DFT results

1. isolated neutral W–Bi atom pair, lowest-energy electronic state found: scalar-relativistic r²SCAN highest occupied molecular orbital energy at a separation of 0.45 Å -3.28 eV, highest occupied molecular orbital energy at a separation of 0.5 Å -3.41 eV, highest occupied molecular orbital energy at a separation of 0.6 Å -4.68 eV, highest occupied molecular orbital energy at a separation of 0.7 Å -4.88 eV, highest occupied molecular orbital energy at a separation of 0.8 Å -4.83 eV, highest occupied molecular orbital energy at a separation of 0.9 Å -4.88 eV
2. isolated neutral S–Pt atom pair, lowest-energy electronic state found: scalar-relativistic r²SCAN highest occupied molecular orbital energy at a separation of 0.7 Å -7.37 eV, highest occupied molecular orbital energy at a separation of 0.8 Å -6.13 eV, highest occupied molecular orbital energy at a separation of 0.9 Å -5.54 eV, highest occupied molecular orbital energy at a separation of 1 Å -5.10 eV, highest occupied molecular orbital energy at a separation of 1.1 Å -5.86 eV, highest occupied molecular orbital energy at a separation of 1.2 Å -5.55 eV
3. isolated neutral Kr–I atom pair, lowest-energy electronic state found: scalar-relativistic r²SCAN highest occupied molecular orbital energy at a separation of 0.3 Å -3.84 eV, highest occupied molecular orbital energy at a separation of 0.35 Å -2.92 eV, highest occupied molecular orbital energy at a separation of 0.4 Å -2.76 eV, highest occupied molecular orbital energy at a separation of 0.45 Å -3.35 eV, highest occupied molecular orbital energy at a separation of 0.5 Å -3.82 eV, highest occupied molecular orbital energy at a separation of 0.6 Å -3.61 eV
4. isolated neutral Cd–Hf atom pair, lowest-energy electronic state found: scalar-relativistic r²SCAN highest occupied molecular orbital energy at a separation of 1.5 Å -4.46 eV, highest occupied molecular orbital energy at a separation of 1.6 Å -4.32 eV, highest occupied molecular orbital energy at a separation of 1.8 Å -3.98 eV, highest occupied molecular orbital energy at a separation of 2 Å -3.67 eV, highest occupied molecular orbital energy at a separation of 2.2 Å -4.26 eV, highest occupied molecular orbital energy at a separation of 2.4 Å -4.30 eV
5. an isolated pair of neutral Si and Rh atoms, lowest electronic state found: scalar-relativistic r²SCAN highest occupied molecular orbital energy at a separation of 1.8 Å -4.41 eV, highest occupied molecular orbital energy at a separation of 2 Å -4.37 eV
6. isolated neutral P–Rh atom pair, lowest-energy electronic state found: scalar-relativistic r²SCAN highest occupied molecular orbital energy at a separation of 0.5 Å -5.23 eV, highest occupied molecular orbital energy at a separation of 0.6 Å -5.82 eV, highest occupied molecular orbital energy at a separation of 0.7 Å -5.69 eV, highest occupied molecular orbital energy at a separation of 0.8 Å -5.05 eV, highest occupied molecular orbital energy at a separation of 0.9 Å -4.72 eV, highest occupied molecular orbital energy at a separation of 1 Å -4.28 eV
7. isolated neutral K–Os atom pair, lowest-energy electronic state found: scalar-relativistic r²SCAN highest occupied molecular orbital energy at a separation of 0.3 Å -4.53 eV, highest occupied molecular orbital energy at a separation of 0.35 Å -4.34 eV, highest occupied molecular orbital energy at a separation of 0.4 Å -3.87 eV, highest occupied molecular orbital energy at a separation of 0.45 Å -3.53 eV, highest occupied molecular orbital energy at a separation of 0.5 Å -3.36 eV, highest occupied molecular orbital energy at a separation of 0.6 Å -3.35 eV
8. an isolated pair of neutral Y and In atoms, lowest electronic state found: scalar-relativistic r²SCAN highest occupied molecular orbital energy at a separation of 0.7 Å -3.41 eV, highest occupied molecular orbital energy at a separation of 0.8 Å -3.41 eV, highest occupied molecular orbital energy at a separation of 0.9 Å -3.40 eV, highest occupied molecular orbital energy at a separation of 1 Å -3.39 eV, highest occupied molecular orbital energy at a separation of 1.1 Å -3.36 eV, highest occupied molecular orbital energy at a separation of 1.2 Å -3.33 eV